Simulation summary

r2SCAN+rVV10 run on monolayer SiS (SnS type), lowest form kept from a search in a 2×2 cell, on the polar form's lattice, space group Pc (remark: not checked against measurements; the gap closes away from the polar form, so it's sensitive to the k-mesh; the gap closes, so it's sensitive to the k-mesh; only roughly relaxed, and may have returned to the polar or another known form) finished: energy relative to the polar form = -392.00 meV per 4-atom cell
DFT-HSE06 run on m-hafnium oxide, pair made of a S substitutional on O and a N substitutional on O (SO–NO), charge 0, spin 1/2, on the O site with 4 Hf at a mean 2.20 Å and the O site with 3 Hf at a mean 2.08 Å, about C1 symmetry, nucleus: S with 5 Hf at 2.43 to 3.07 Å, 1 N at 2.49 Å and 3 O at 2.62 to 2.72 Å, part of the defect, 2.49 Å from the atom with the most spin (remark: this charge is never the stable one) finished: quadrupole coupling eQVzz/h of ³³S = -18.9 MHz, field-gradient asymmetry η = 0.44, net spin on the atom (in its Voronoi cell) = 0.380 electrons, net s spin on the atom (in its PAW sphere) = 0.018 electrons, net p spin on the atom (in its PAW sphere) = 0.252 electrons, net d spin on the atom (in its PAW sphere) = 0.003 electrons
r2SCAN+rVV10 run on polar o-HfO2 co-doped on the cation sublattice with Y (6.25%) and V (6.25%), stress-free, one Hf28Y2V2O64 SQS, monodomain, 1 = long axis, 3 = polarization direction with fluorite as the nonpolar reference (remark: not checked against measurements; functionals disagree widely) finished: piezoelectric constant e33 = -1.22 C/m²
r2SCAN+rVV10 run on hydroxylated rutile SnO2(110) with 4.7 terminal OH and 4.7 μ-OH per nm², reaction O-H* + ZnMe2 → O-ZnMe* + CH4 (first ligand exchange), slab model with a 1.29 nm² lateral cell (remark: sensitive to the slab's thickness) finished: H-C distance at the transition state (a bond that the reaction forms) = 1.47 Å, Zn-O distance at the transition state (a bond that the reaction forms) = 2.96 Å, O-H distance at the transition state (a bond that the reaction breaks) = 1.18 Å, Zn-C distance at the transition state (a bond that the reaction breaks) = 2.08 Å, lower bound on the transition state's imaginary frequency = 861 cm-1
DD-r2SCAN run on monoclinic ZrO2 (P21/c), Nb on Zr's site, net spin 0 μB at charge +1 and 1 μB at charge 0 (remark: such values missed their lab check) finished: vertical emission energy if radiative (electron capture at charge +1) = 0.94 eV, vertical photoionization energy (electron release from charge 0) = 2.81 eV
rev-vdW-DF2 run on amorphous InGaZnO4 with 6.9 OH per nm², band of the C-C stretch of CH3 bonded to C (the lower in wavenumber of 2 such; 2 modes per cell) at the reacting site before the step O-SiH2(NEt2)* + H2O → O-SiH2(OH)* + HNEt2 (earlier: SiH2(NEt2)2 binds at O-H and loses NEt2 as HNEt2), 1.2 nm² cell (remark: not checked against measurements; one small patch, and a learned potential made the glass) finished: infrared intensity (per cell, field normal to the surface) = 19 km/mol
rev-vdW-DF2 run on elementary step CH3CH2I* → CH3CHI* + H* on C2H5-covered Ru(0001) with 4.9 preadsorbed C2H5 per nm², slab area 1.02 × 10⁻¹⁴ cm² per cell (remark: the layer has a lower arrangement that the search missed; the barrier may be too high, as the path starts above the reactants' lowest state; the layer rearranges into a higher form than its reference, and a lower one may exist; the search may have missed a lower arrangement of the layer; a reactant or product has no intact minimum) finished: C-H distance in the transition state (breaking bond) = 1.46 Å, magnitude of the transition state's imaginary frequency (rigid slab) = 904 cm-1, net Bader charge on the adsorbate in the transition state = -0.08 e, zero-point correction to the forward barrier = -0.15 eV
LAK on r2SCAN geometries run on a-InGaZnO (In:Ga:Zn = 5:1:6), Zn atom (bonded to 4 O; 3.29 Å from the defect) at an O vacancy holding one H (charge +1; as H on metal; the missing O was bonded to 3 In and 1 Zn; nearest metals Zn at 2.0 Å, In at 2.3 Å, In at 2.4 Å, In at 2.8 Å and In at 2.8 Å) (remark: such values missed their lab check; a learned potential made the glass) finished: quadrupole coupling C_Q of ⁶⁷Zn = 20.8 MHz
B3LYP-D4/C-PCM run on the third transition state in the aqueous cleavage of the Zn-O bond of Zn(OH)(H2O)2-OSn(OH)3 (a cluster model of an oxide of In, Ga, Zn or Sn, such as IGZO or ITO) by H2O2 (keeping its O-O bond), 3 further explicit waters, etchant at 1 mol/L, a path on which the metal first binds the new group; at this point: Zn-O breaks finished: Zn-O distance (bond to the leaving group) = 2.739 Å, magnitude of the imaginary frequency = 59 cm-1
HSE06 on r2SCAN geometries run on a-InGaZnO (In:Ga:Zn = 3:2:1), O atom (bonded to 1 In and 2 Ga; 3.30 Å from the defect) at an O vacancy (charge 0; the missing O was bonded to 3 In and 1 Zn; nearest metals In at 1.9 Å, Zn at 1.9 Å, In at 2.1 Å, In at 3.2 Å and Zn at 3.5 Å) (remark: such values missed their lab check; a learned potential made the glass; it may ionize in a larger cell) finished: quadrupole coupling C_Q of ¹⁷O = 6.53 MHz
DFT-HSE06 run on carbon (Fd-3m), pair made of a C vacancy and a substitutional Mg impurity (VC–MgC), net magnetization 2 μB (q = -2), 1 μB (q = -3) (remark: an unsure charge correction; such values missed their lab check) finished: relaxation energy (charge -2, from the geometry of charge -3) = 0.04 eV, Huang Rhys factor (charge -2, from the geometry of charge -3) = 0.52, effective phonon energy (charge -2, along the -2/-3 configuration coordinate) = 86 meV, relaxation energy (charge -3, from the geometry of charge -2) = 0.04 eV, Huang Rhys factor (charge -3, from the geometry of charge -2) = 0.51, effective phonon energy (charge -3, along the -2/-3 configuration coordinate) = 87 meV
rev-vdW-DF2 run on (101) surface of α-cristobalite SiO2 with 4.9 Q³ silanols/nm², band of the O-H stretch of OH bonded to Si (one mode per cell) at the reacting site after the step O-SiMe3* + SiCl4 → O-SiCl3* + SiMe3Cl (earlier: SiMe3(NMe2) binds at O-H and loses NMe2 as HNMe2), computational cell 1.6 nm² in area (remark: not checked against measurements; the product may have lower forms) finished: infrared intensity (per cell, field normal to the surface) = 39 km/mol
DFT-r2SCAN run on Ga dangling bond (backed by three N) after S addition, near the interface of SiO2 on the polar faces of GaN, at a depth of 0.7 Å in GaN, measured from interface 1 between its Ga face (0001) and SiO2 (remark: one site in one model; a metastable level in HSE06; a lower structure may be missing; the passivant also bonds to other atoms; the same calculation in HSE06 missed its lab check) finished: transition level above valence band of GaN (+1/0) = 1.48 eV, transition level above valence band of GaN (0/-1) = 1.13 eV
G0W0@ωB97X-D3(BJ)//ωB97X-D3(BJ) run on gaseous IrOI2, name: diiodooxoiridium (remark: not checked against measurements) finished: binding energy of occupied level 7 (counted from the highest, with levels of like energy grouped) = 10.6 eV, binding energy of occupied level 8 (counted from the highest, with levels of like energy grouped) = 11.0 eV, binding energy of occupied level 9 (counted from the highest, with levels of like energy grouped) = 11.1 eV, binding energy of occupied level 10 (counted from the highest, with levels of like energy grouped) = 11.6 eV, binding energy of occupied level 11 (counted from the highest, with levels of like energy grouped) = 11.7 eV, binding energy of occupied level 12 (counted from the highest, with levels of like energy grouped) = 11.9 eV
DFT-r2SCAN run on wurtzite AlN (P63mc), B on Al's site next to S on N's site, charge -1 finished: Bader charge of N (one atom 4.2 Å from the defect's centre) = -2.41 e, Bader charge of Al (one atom 4.7 Å from the defect's centre) = 2.40 e, Bader charge of N (one atom 5.0 Å from the defect's centre) = -2.39 e, Bader charge of Al (one atom 5.8 Å from the defect's centre) = 2.40 e
LAK on r2SCAN geometries run on a-InGaZnO (In:Ga:Zn = 2:1:1), O atom (bonded to 1 In, 1 Ga and 2 Zn; 3.17 Å from the defect) at an O vacancy holding one H (charge +1; as H on metal; the missing O was bonded to 1 In and 2 Ga; nearest metals Ga at 1.7 Å, Ga at 2.2 Å, In at 2.3 Å, In at 3.0 Å and Zn at 3.4 Å) (remark: such values missed their lab check; a learned potential made the glass) finished: quadrupole coupling C_Q of ¹⁷O = 3.27 MHz
r2SCAN+rVV10 run on amorphous HfOF2, ligand transfer F* + Sn(acac)2 → acac* + SnF(acac), which hands acac to a top Hf atom (originally bonded to 6 F), 1.39 nm² cell (remark: this method missed its lab check on barriers; a lower path may exist; a more strongly bound state lies off this path; one site of one small amorphous model) finished: overall barrier (largest rise from any state to a later one, desorption included) = 0.93 eV
HSE06 ΔSCF on r2SCAN+rVV10 geometries run on (0001) surface of β-Si3N4 with NH2 and NH coverages of 6.0 and 6.0 nm⁻², Hf atom (in a molecule with no bond to the surface; bonded to 4 N) of intact adsorbed Hf(NEtMe)4, adsorption density 0.67 nm⁻² (remark: its lab check passed, but had no case like this; its calibration, in a metal, may not carry over; less sure for a transition metal in a compound) finished: core-level Hf 4f7/2 binding energy (from the vacuum level of the adsorbate-free surface, calibrated to one measured line) = 19.67 eV
CCSD(T)//ωB97X-D3(BJ) run on gas-phase ion-pair formation e⁻ + Ta(NEt)I3 → Ta(NEt)I2⁺ + I⁻ + e⁻ (remark: not checked against measurements) finished: thermochemical threshold energy at 0 K = 7.89 eV
r2SCAN+rVV10 on rescaled r2SCAN geometries run on Ni2Al3 (P-3m1), one F atom captured by the Ni monovacancy, fluorine with 2 Al in its first coordination shell (remark: not checked against measurements) finished: binding energy of interstitial F to the vacancy (positive if they attract, without zero-point energy) = 1.05 eV, binding energy of interstitial F to the vacancy (positive if they attract, with zero-point energy from r2SCAN) = 1.05 eV
r2SCAN+rVV10 run on 4H-polytype SiC(000-1) with a single H on each top C atom, after it has adsorbed 6.1 H per nm², removal of one surface atom as SiH4(g), periodic surface cell, 0.98 nm² in area (remark: not checked against measurements; a rebuilt layer, which a real surface needn't reach; an upper bound; on the hexagonally stacked one of this polytype's two terraces) finished: removal energy (at the easiest site found, with any ligands taken from the surface) = 4.03 eV
binary-encounter-Bethe (BEB) theory on G0W0 levels//ωB97X-D3(BJ) run on gaseous In(OH)3, name: trihydroxoindium (remark: not checked against measurements) finished: total electron-impact ionization cross section at 100 eV = 10.3 Å², total electron-impact ionization cross section at 200 eV = 8.98 Å², total electron-impact ionization cross section at 500 eV = 5.73 Å², total electron-impact ionization cross section at 1000 eV = 3.60 Å²
a collision-limit estimate on ωB97M-V//PBE0-D3(BJ) run on the gas-phase reaction WOF4(NH3) → WOF4 + NH3 (remark: not checked against measurements) finished: log10 of an upper bound on the high-pressure rate constant in s⁻¹ (200 °C) = 5.5, log10 of an upper bound on the high-pressure rate constant in s⁻¹ (300 °C) = 7.5, log10 of an upper bound on the high-pressure rate constant in s⁻¹ (400 °C) = 8.8
rev-vdW-DF2//r2SCAN+rVV10 run on hydroxylated TiO2 (anatase) (001), 4.7 terminal OH/nm^2, reaction O-H* + Ti(OtBu)4 → O-Ti(OtBu)3* + tBuOH (first ligand exchange), slab model with a 1.28 nm² lateral cell (remark: not checked against measurements) finished: reaction energy (from the separated reactants to the separated products) = -0.97 eV